Br2 adsorbate on a clean NiAl(110) substrate, coverage 1.08 per nm², reacted: split into 2 × Br (on Al and Ni), 1 Br-Br bond opened by r2SCAN+rVV10 → summed Bader charge over the original adsorbate atoms -1.23 e, adsorption-induced work function change -0.24 eV
AlMe3 adsorbed on bare β-Si3N4(10-10), coverage 0.76 per nm², reacted: split into AlCH3 (on N) and 2 × CH3 (on Si), 2 Al-C bonds opened by r2SCAN+rVV10 → summed Bader charge over the original adsorbate atoms 0.27 e, adsorption-induced vacuum level shift -0.88 eV
ClF3 on bare CoSi2(111) terminated by a Si-Co-Si trilayer, coverage 0.91 per nm², reacted: split into Cl (on Si) and 3 × F (on Si), 3 Cl-F bonds opened by r2SCAN+rVV10 (remark: distant slab atoms move, so it may depend on the cell's size) → summed Bader charge over the original adsorbate atoms -3.40 e, adsorption-induced work function change 0.19 eV
AlCl3 on clean Ta(110), coverage 0.81 per nm², reacted: split into Al (on Ta) and 3 × Cl (on Ta), 3 Al-Cl bonds opened by r2SCAN+rVV10 → summed Bader charge over the original adsorbate atoms -2.01 e, adsorption-induced work function change -0.52 eV
GaCl3 adsorbed on bare RuAl(110), coverage 1.00 per nm², reacted: split into GaCl (on Ru) and 2 × Cl (on Al and Ru), 2 Ga-Cl bonds opened by r2SCAN+rVV10 → summed Bader charge over the original adsorbate atoms -1.17 e, adsorption-induced work function change 0.55 eV
HF adsorbed on the clean α-Al2O3(0001) surface, coverage 0.73 per nm², reacted: split into F (on Al) and H (on O), 1 F-H bond opened by r2SCAN+rVV10 → summed Bader charge over the original adsorbate atoms -0.26 e, adsorption-induced vacuum level shift 0.62 eV
F2 on O-terminated TiN(111), with 1 ML O in the next-layer N sites and 1/3 of the O atoms capped by H, coverage 1.08 per nm², reacted: split into 2 × F (on Ti), 1 F-F bond opened by r2SCAN+rVV10 (remark: an idealized termination) → summed Bader charge over the original adsorbate atoms -1.33 e, adsorption-induced work function change 1.03 eV
HBr on clean Pd(111), coverage 0.95 per nm², reacted: split into Br (on Pd) and H (on Pd), 1 Br-H bond opened by r2SCAN+rVV10 → summed Bader charge over the original adsorbate atoms -0.37 e, adsorption-induced work function change -0.01 eV
GeH4 on clean W(110), coverage 0.88 per nm², reacted: split into GeH (on W) and 3 × H (on W), 3 Ge-H bonds opened by r2SCAN+rVV10 → summed Bader charge over the original adsorbate atoms -1.86 e, adsorption-induced work function change -0.18 eV
HCl adsorbed on bare Ti(0001), coverage 0.84 per nm², reacted: split into Cl (on Ti) and H (on Ti), 1 Cl-H bond opened by r2SCAN+rVV10 (remark: the slab's magnetism is unchecked; the slab's magnetism is probably much exaggerated; some Bader basins are ill defined) → summed Bader charge over the original adsorbate atoms -1.52 e
TMGa adsorbed on the clean Rh(111) surface, coverage 1.01 per nm², reacted: split into GaCH3 (on Rh) and 2 × CH3 (on Rh), 2 Ga-C bonds opened by r2SCAN+rVV10 → summed Bader charge over the original adsorbate atoms 0.05 e, adsorption-induced work function change -0.93 eV
H2O adsorbate on a clean GaN(10-10) substrate, coverage 1.01 per nm², reacted: split into OH (on Ga) and H (on N), 1 O-H bond opened by r2SCAN+rVV10 → summed Bader charge over the original adsorbate atoms -0.29 e, adsorption-induced vacuum level shift 0.29 eV
Cl2 on clean Si(100)-p(2×2) with buckled dimers, coverage 0.85 per nm², reacted: split into 2 × Cl (on Si), 1 Cl-Cl bond opened by r2SCAN+rVV10 → summed Bader charge over the original adsorbate atoms -1.55 e, adsorption-induced vacuum level shift 0.25 eV
HCl adsorbed on hydroxylated monoclinic ZrO2(-111), with 4.5 bridging OH per nm², coverage 0.75 per nm², reacted: split into Cl (on Zr) and H (on O), 1 Cl-H bond opened by r2SCAN+rVV10 → summed Bader charge over the original adsorbate atoms -0.11 e, adsorption-induced vacuum level shift 0.32 eV
F2 adsorption complex on OH-covered amorphous HfO2, with 6.7 OH groups/nm², coverage 0.84 per nm², reacted: split into 2 × F (on Hf), 1 F-F bond opened by r2SCAN+rVV10 (remark: one small patch, and a learned potential made the glass) → summed Bader charge over the original adsorbate atoms -1.54 e, adsorption-induced vacuum level shift 0.56 eV
F2 on unpassivated NiSi(010) in Pnma notation (short axis = b), coverage 0.89 per nm², reacted: split into 2 × F (on Si), 1 F-F bond opened by r2SCAN+rVV10 (remark: the thin slab distorts; the surface is metastable, as it has a lower form) → summed Bader charge over the original adsorbate atoms -1.77 e, adsorption-induced work function change 0.33 eV